Computed values

Crystal & System & Theory & Remark & E$_{seg}$ at the most stable site (reference: most stable site in bulk Ir, negative = bound) [eV] \\
\hline
C in fcc Ir (at the Σ3 (111)[1$\bar{1}$0] coherent twin STGB) & solute coverage 1.3 atoms/nm² & DFT-r2SCAN & this method missed its lab check; the solute's site lies off the boundary plane & 0.02 \\